{"formula": "VTiGe₄", "sg": "F222", "case": "(110) face, 6.4-Å-thick slab", "xc": "DFT-PBEsol", "mean nearest-neighbor separation [Å]": 2.494, "film thickness t from the outermost nuclear positions [Å]": 6.069, "closest atom–atom distance [Å]": 2.465}
{"formula": "Al₄W", "sg": "I4/m", "xc": "DFT-PBE", "N(E) within ~0.4 eV of E_F [states/eV per atom]": 0.459}